Computed values

When C on O's site next to W on Hf's site in monoclinic HfO2 in P21/c (charge -1, spin 1/2, on the O site with 4 Hf at a mean 2.20 Å, about C1 symmetry, nucleus: Hf with 6 O at 2.04 to 2.27 Å and 1 C at 2.26 Å, 3.24 Å from the atom with the most spin) is calculated with HSE06 (remark: hardly checked against measurements for such a metal; the isotropic part lacks core polarization), the Hf-177 isotropic HFCC is -13.8 MHz and the ¹⁷⁷Hf anisotropic hyperfine parameter b (A∥ = a + 2b) is -1.11 MHz.